First-principles data

| compound | symmetry | system | method | remark | result |
|---|---|---|---|---|---|
| Al_Si near the interface of the SiO2-capped polar faces of Al0.25Ga0.75N | - | 5.9 Å into the amorphous SiO2 from interface 1, the metal face, (0001), of Al0.25Ga0.75N against SiO2, at a site bonded to 4 O | HISS | one site in one model; involves a charge at which the stack's own anions bond to each other; the same calculation in HSE06 missed its lab check | energy of the +1/0 transition level relative to the valence-band edge of Al0.25Ga0.75N 0.58 eV |
| subsurface interstitial H under the stepped Ir(211) surface | - | the most weakly bound atom of an adsorbed layer of 15.1 H atoms/nm² (11 per cell), with the others left on the surface, most stable site 2.15 to 4.3 Å deep | BEEF-vdW on rescaled rev-vdW-DF2 geometries | the same calculation in rev-vdW-DF2 missed its lab check on pure metals | ΔE vs. H(ads) 1.39 eV |
| Ge–Si bond cleavage in GeH2(SiH3)-SiH3 (a cluster model of SiGe) by HF in aqueous solution | - | no further explicit waters, etchant at 1 mol/L, direct path with no adduct | LC-ωPBE-D3(BJ)/SMD//B3LYP-D4 | this method missed its lab check; ωB97M-V's barriers for Ge and SiGe are far above those from measured etch rates | overall free-energy barrier ΔG‡ (25 °C, largest climb from the reactants or any earlier minimum) 200.2 kJ mol⁻¹; common logarithm of the transition-state theory (TST) rate per bond per second in 1 molar etchant at 25 °C -22.3 |
| the reaction CuI* → Cu* + I* on Al-terminated θ-CuAl2(001) precovered with 6.8 CH3 per nm² | - | 1.46 nm² cell | optB88-vdW//rev-vdW-DF2 | the same calculation in rev-vdW-DF2 missed its lab check on clean surfaces' barriers; the surface itself rearranges; the layer rearranges into a higher form than its reference, and a lower one may exist; no saddle, as the path falls straight to the products | activation energy along the proposed path, from the adsorbed reactant 0.19 eV; maximum energy along the proposed reaction path, relative to the gas-phase reactant -2.67 eV |
| hydrogen interstitial (H_i) in the vicinity of the SiO2–4H-SiC(1-100) interface | - | 5.6 Å into the amorphous SiO2 from interface 2, bonded to 1 O at charge +1, bonded to 1 O at charge -1 | HSE06 hybrid DFT | one site in one model; shallow levels aren't counted; includes a wider rearrangement of the stack; its rebonding leaves an atom further out short of a bond; involves a charge that breaks a bond of the interface's own; the H stays a proton, with its electrons on the stack's own atoms; its depth differs with its charge | favored charge state with the Fermi energy at the 4H-SiC VBM 1 e; stable defect charge in the n-type limit (EF = E_CBM) of 4H-SiC -1 e |
| hydroxylated monoclinic HfO2(-111), with 2.3 terminal OH and 2.3 bridging OH per nm², after adding 3.1 HF per nm² | - | one impact of a neutral 25 eV Ar atom, incident along the normal, aimed at a point 0.1 Å from the highest Hf atom, on a line that passes 0.69 Å from F 0.3 Å above the top and 0.10 Å from Hf 1.6 Å below the top, slab at 0 K | RPBE on r²SCAN geometries | not checked against measurements; one trajectory, not a mean | lasting change in total energy on going from the undisturbed target and free incident particle to the relaxed target plus any departed particles at rest 2.09 eV |
| non-crystalline In-Zn oxide of metal composition In:Zn = 5:1 | - | In atom (bonded to 6 O; 2.61 Å from the defect) (the lower in coupling of 2 such) at interstitial H (charge -1; as a hydroxyl; nearest metals Zn at 2.5 Å, In at 2.6 Å, In at 2.6 Å, In at 2.7 Å and In at 3.1 Å) | LAK on r²SCAN geometries | such values missed their lab check, which had only other elements; a learned potential made the glass; it may ionize in a larger cell; metals trap two of the electrons, and in HSE06 such forms are almost never as stable as charge +1; includes a lasting rearrangement of the glass | ¹¹⁵In C_Q -311 MHz |
| isolated Bi adatom on the bare ZrN(100) surface | - | - | RPBE | the same calculation in r2SCAN+rVV10 missed its lab check on barriers; the program warned about an electronic state | hopping barrier along the easiest diffusion direction 0.572 eV |
| MgSiO3 (amorphous) | - | reaction Si-O + HBr → Si-Br + H-O of one molecule with one Si-O bond, at one 1.73 Å bond picked as typical, with the attacked Si bonded to 4 O, and the leaving O to 2 Si and 1 Mg at angles of 120° and 132° to the bond | PBE0-D3(BJ) on r²SCAN+rVV10 geometries | a learned potential made the glass; the molecule falls apart with no barrier | calculated Γ–Γ gap of the periodic cell in the product configuration 6.23 eV |
| InGaZnO4 (amorphous) | - | reaction Zn-O + NH3 → Zn-NH2 + H-O of one molecule with one Zn-O bond, at one 1.97 Å bond picked for a low transition state, with the attacked Zn bonded to 5 O, and the leaving O to 2 Zn, 1 Ga and 1 In at angles of 91°, 104° and 148° to the bond | PBE0-D3(BJ) on r²SCAN+rVV10 geometries | barely checked against measurements; a learned potential made the glass; other bonds change too; probably about 0.2 eV too low, to judge by coupled cluster on molecules; the search is unsure in glasses with a metal; the attacked bond doesn't fully break; includes a lasting rearrangement of the glass; a higher saddle may lie on the way | saddle-point energy (isolated molecule + pristine glass taken as zero) -0.02 eV |
| Y at the coincidence interface of Mo(110) with Al-terminated α-Al2O3(0001) | - | one solute atom per 0.77 nm², matched at 11:4 surface cells, rotated by 7.1°, Al2O3 strained by 2.4% and -3.9% | DFT (PBEsol) | not checked against measurements; an idealized interface, with no sites tried inside the Al2O3; the cell's two interfaces act on each other across the thin layer | impurity segregation energy from substitutional solution in bulk molybdenum, energetically most favourable site (negative if bound) -3.17 eV |
| aqueous cleavage of the Si-H bond of SiH(CH3)2-H (a cluster model of hydrogen-rich SiC or SiCO) by F⁻ | - | 3 further explicit waters, etchant at 1 mol/L, associative path | DLPNO-CCSD(T)/CBS//B3LYP-D4 plus ωB97M-V/SMD solvation | this method missed its lab check | free energy of the pre-reaction complex with respect to the isolated reactants at 25 °C 33.2 kJ mol⁻¹; relative Gibbs energy of TS1 (Si-F formation, 25 °C, separated reactants taken as zero) 91.8 kJ mol⁻¹; free energy of intermediate 2, with the bond cleaved and a new group on the centre, relative to the isolated reactants at 25 °C 104.5 kJ mol⁻¹; Gibbs free energy of TS3 (H transfer) relative to the separated reactants at 25 °C 111.5 kJ mol⁻¹; Gibbs energy ΔG of the post-reactive complex relative to the reactants at infinite separation (25 °C) -7.6 kJ mol⁻¹ |
| cubic Ta | Im-3m, no. 229 | kink in the [001]-oriented step on the (110) surface, unreconstructed, from the vicinal (14 7 -1) surface with kinks 11.5 Å apart and terraces 7.0 Å wide | DFT (PBEsol) | the same calculation in r2SCAN+rVV10 missed its lab check | kink creation energy 279 meV; mean thermal kink spacing x0 (independent-kink estimate, 25 °C) 8400 nm; mean thermal kink spacing x0 (independent-kink estimate, 200 °C) 150 nm; mean thermal kink spacing x0 (independent-kink estimate, 400 °C) 20 nm |
| interstitial H near the interface of Si3N4 on GaN(1-100) | - | 5.8 Å into the GaN from interface 2, bonded to 1 Ga + 1 N at charge +1, bonded to 3 Ga at charge -1 | HSE06 hybrid DFT | one site in one model; shallow levels aren't counted | thermodynamically stable charge state for EF at the GaN valence band maximum 1 e; stable charge state for the Fermi level at the GaN conduction band minimum -1 e |
| indium phosphide InP | - | Cd_In-P_In associate, charge +1 | r2SCAN meta-GGA | - | net atomic charge from Bader analysis for one P atom 4.1 Å from the center of the defect -0.56 e; net atomic charge from Bader analysis for one P atom 4.4 Å from the center of the defect -0.81 e; net atomic charge from Bader analysis for one In atom 4.6 Å from the center of the defect 0.82 e; 4-atom average of the In net atomic charge (Bader) at 5.5 Å from the defect center 0.82 e |
| splitting of RhCl(PF3)2* into RhCl(PF3)* and PF3* on the (111) face of rhodium with preadsorbed boron at 23.5 × 10¹⁴ cm⁻² | - | 1.57 nm² cell | optB88-vdW//rev-vdW-DF2 | the same calculation in rev-vdW-DF2 missed its lab check on clean surfaces' barriers; the layer has a lower arrangement that the search missed; the barrier may be far too high, as the path may not begin at the reactant's lowest pose; the surface itself rearranges; the search may have missed a lower arrangement of the layer | apparent activation energy relative to the gas-phase reactant -3.17 eV |
| A-type La2O3 | - | Hf_La-Sr_La associate, in its lowest form at each charge | DD-r²SCAN | the supercell may bias an open shell's anisotropy; unreliable, as a carrier is only weakly bound; not checked against measurements | lowest principal value of the elastic dipole tensor for q = -1, EF = E_VBM (positive = expansive) -2.3 eV; elastic dipole P_mid (intermediate eigenvalue, positive for outward expansion of the crystal), charge -1, EF = VBM -1.4 eV; largest principal value of the elastic dipole tensor in charge state -1 with the Fermi level at the VBM (positive for lattice expansion) 2.9 eV |
| magnesium oxide MgO | - | Zn_i, neutral | r²SCAN + T-matrix and Boltzmann transport | this method missed its lab check | lattice thermal conductivity at 300 K for a defect concentration of 1 × 10¹⁷ cm⁻³ 53.7 W/m·K; lattice thermal conductivity κL (300 K, 1e18 defects/cm³) 53.0 W/m·K; lattice thermal conductivity κl (300 K, 1e19 defects/cm³) 47.9 W/m·K; kph (300 K, defect conc. 1e20 cm⁻³) 29.4 W/m·K; κ_lat(300 K) at a defect concentration of 1×10²¹ cm⁻³ 10.5 W/m·K |
| ScF3(100) at its fivefold site | - | reaction Sc(C2H5)* + F* + Zn(C2H5)2(g) → Sc(C2H5)2* + ZnF(C2H5)(g) at a top Sc atom (originally bonded to 5 F), 1.62 nm² cell | HSE06-D3(BJ)//r²SCAN+rVV10 | not checked against measurements; includes a rearrangement of the surface | ΔE_uptake of the ligand 1.38 eV |
| cubic gallium aluminum phosphide Ga3AlP4 | P-43m, no. 215 | Mn_i, an ordered alloy | r2SCAN meta-GGA | - | Bader charge of the Mn atom in charge state +2 0.95 e; Bader charge of the Mn atom in charge state +1 0.74 e; Bader charge of the Mn atom in charge state 0 0.61 e |
| the aqueous cleavage of the In-O bond of In(OH)2(H2O)-OGa(OH)2(H2O) (a cluster model of an oxide of In, Ga, Zn or Sn, such as IGZO or ITO) by oxalic acid | - | 3 further explicit waters, etchant at 1 mol/L, a path on which the metal first binds the new group | LC-ωPBE-D3(BJ)/SMD//B3LYP-D4 | this method missed its lab check; includes the metal's uptake of water; the metal may hold too few waters; forms with a further bridge, which can be much lower, were left out | free energy of the pre-reaction complex with respect to the isolated reactants at 25 °C -68.6 kJ mol⁻¹; Gibbs free energy of the first transition state (In-O bond formation and H transfer) relative to the separated reactants at 25 °C -16.4 kJ mol⁻¹; free energy of intermediate 1 (bond not yet cleaved, new ligand other than water bound to the metal) at 25 °C with respect to the separated reactants -94.5 kJ mol⁻¹; free energy of the second transition state (formation of the In–O bond) relative to the isolated reactants at 25 °C -56.2 kJ mol⁻¹; ΔG(separated reactants → In-O cleavage TS3) at 25 °C -57.4 kJ mol⁻¹ |
| uncovered W(100) substrate | - | one impact of a neutral 25 eV He atom, incident along the normal, on a line that passes 1.21 Å from W at the top and 1.58 Å from W at the top, slab at 0 K, depths below the host's highest atom, negative above it | r²SCAN molecular dynamics | one trajectory, not a mean | potential energy gain after 0.4 fs 0.05 eV; potential energy gain after 2.3 fs 0.19 eV; potential energy gain after 4.1 fs 0.56 eV; potential energy gain after 6 fs 1.63 eV; potential energy gain after 8 fs 5.94 eV; potential energy gain after 10.3 fs 9.85 eV |
| (Zn, Ti)-codoped Al0.75Sc0.25N in the rocksalt structure (8.33% and 8.33% of cation sites, respectively) | - | stress-free, one quasi-random Al28Sc12Ti4Zn4N48 cell | r2SCAN meta-GGA | not checked against measurements | cell parameter a 4.215 Å |
| non-crystalline In-Ga oxide of metal composition In:Ga = 1:5 | - | O atom (bonded to 3 Ga; 3.28 Å from the defect) at interstitial H (charge -1; as a hydroxyl; nearest metals Ga at 2.2 Å, Ga at 2.3 Å, In at 2.7 Å, Ga at 3.3 Å and Ga at 3.6 Å) | r2SCAN meta-GGA | not checked against measurements; a learned potential made the glass; the structure isn't a minimum in HSE06; it may ionize in a larger cell; metals trap two of the electrons, and in HSE06 such forms are almost never as stable as charge +1; without the cell's charged background, about 0.2 eV higher per unit of positive charge; with the core hole its sign may differ | initial-state chemical shift of the O 1s binding energy from its mean in the defect-free film 0.15 eV; initial-state O 1s core-level binding energy shift relative to the same atom in the defect-free structure 0.16 eV |